Task: estimate the r²SCAN+rVV10 result for wurtzite GaN alloyed with Er at 4.17% of the cation sites (zero external stress, random alloy modelled by one Ga46Er2N48 SQS) (remark: not checked against measurements).
Answer: longitudinal bulk acoustic wave velocity along the c axis, open circuit 7.74 km/s

Q: What does DFT-r2SCAN give for Zn-Si co-doped wurtzite GaN with 16.7% Zn and 16.7% Si on the cation sites ((0001) thin film under +2% biaxial strain, one quasirandom Ga32Zn8Si8N48 supercell) (remark: not checked against measurements)?
A: The longitudinal bulk acoustic wave velocity along the c axis, open circuit is 8.06 km/s.

Task: estimate the DFT (LDA) result for wurtzite AlN with Ca on 4.17% of the cation sites and Zr on 4.17% of the cation sites (stress-free, one quasi-random Al44Ca2Zr2N48 cell).
Answer: longitudinal bulk acoustic wave velocity along the c axis, open circuit 10.06 km/s

Task: estimate the DFT-PBEsol result for w-GaN:(Mg,O) with Mg substituting 2.08% of cations and O substituting 2.08% of anions (zero external stress, random alloy modelled by one Ga47MgN47O SQS) (remark: not checked against measurements).
Answer: longitudinal bulk acoustic wave velocity along the c axis, open circuit 7.92 km/s

Task: estimate the DFT (LDA) result for wurtzite AlN with Ga on 12.5% of the cation sites and Gd on 12.5% of the cation sites (stress-free, one quasi-random Al36Ga6Gd6N48 cell).
Answer: longitudinal bulk acoustic wave velocity along the c axis, open circuit 8.41 km/s

Task: estimate the DFT (LDA) result for Li-V co-doped wurtzite AlN with 4.17% Li and 4.17% V on the cation sites (zero external stress, random alloy modelled by one Al44Li2V2N48 SQS).
Answer: longitudinal bulk acoustic wave velocity along the c axis, open circuit 10.35 km/s

Task: estimate the r²SCAN+rVV10 result for Mg-Sn co-doped wurtzite GaN with 25% Mg and 25% Sn on the cation sites (zero external stress, random alloy modelled by one Ga24Mg12Sn12N48 SQS) (remark: not checked against measurements).
Answer: longitudinal bulk acoustic wave velocity along the c axis, open circuit 7.30 km/s

Q: What does DFT-r2SCAN give for wurtzite AlN with Zn on 8.33% of the cation sites and Hf on 8.33% of the cation sites (stress-free, one quasi-random Al40Zn4Hf4N48 cell)?
A: The longitudinal bulk acoustic wave velocity along the c axis, open circuit is 9.01 km/s.